Crystal, Symmetry, Functional, Shear modulus [GPa], Young's modulus [GPa]
Mg5Sn2, Ibam, r2SCAN meta-GGA, 13, 37
Ba₈SnO₆, Amm2, r2SCAN meta-GGA, 20, 53
Hf₃C₂S, P6₃/mmc, r2SCAN meta-GGA, 145, 349
Cu₂Hg₃BeAl₂Te₈, P4̄, r2SCAN+rVV10, 21, 56
Na₂CuAs, Cmcm, r2SCAN meta-GGA, 21, 53
ScAlZr₂N₂, P6₃/mmc, r2SCAN meta-GGA, 121, 291
La5ON4, I4/m, DFT (PBEsol), 70, 180
Sr10Ni5O19, Immm, r2SCAN meta-GGA, 68, 171
Si5O(AsO4)6, R-3, DFT-LDA, 52, 126
Sr3Al10Si2, I4/mmm, r2SCAN meta-GGA, 34, 87
Ba24Zr3TcO31Cl, P4mm, r2SCAN meta-GGA, 37, 96
ordered Ta₀.₇₅Nb₀.₂₅N, P6̄m2, r2SCAN meta-GGA, 251, 608